First-principles data

crystal; case; theory; remark; result
hydroxylated α-Al2O3(0001), with 15.3 bridging OH per nm²; "F atom (bonded to Ti; one of 2 alike) of intact adsorbed TiF4, coverage 0.73 per nm²"; HSE06 ΔSCF on r2SCAN+rVV10 geometries; not checked against measurements; ΔE_B(F 1s) relative to Ti-bonded F in TiF4 gas -3.35 eV
(101) surface of α-cristobalite SiO2 with a single-silanol density of 4.9 nm⁻²; "F atom (in F4HOW; bonded to W; one of 4 alike) of the adsorbed product of the step O-WF5* + H2O → O-WF4(OH)* + HF (earlier: WF6 binds at O-H and loses F as HF), coverage = 0.61/nm2"; PBEsol ΔSCF on r2SCAN+rVV10 geometries; "not checked against measurements; the product may have lower forms; less sure, as electrons probably drifted into a level that the hole pulls down"; ΔE_B(F 1s) relative to W-bonded F in WF6 gas -2.08 eV
(-111)-oriented monoclinic HfO2 after surface hydroxylation (2.3 × 10¹⁴ terminal and 2.3 × 10¹⁴ bridging OH groups/cm²); "F atom (bonded to Mo, and to Hf of the surface; one of 3 alike) of intact adsorbed MoF6, coverage = 0.76/nm2"; r2SCAN ΔSCF on r2SCAN+rVV10 geometries; "not checked against measurements; partly dissociated, with a bond stretched by over 18%"; "ΔE_B(F 1s) relative to Mo-bonded F in MoF6 gas -3.15 eV; initial-state contribution to the fluorine 1s chemical shift from fluorine bonded to molybdenum in MoF6 vapour -2.02 eV; F 1s BE shift due to final-state effects, referenced to F bound to Mo in MoF6 vapor -1.13 eV"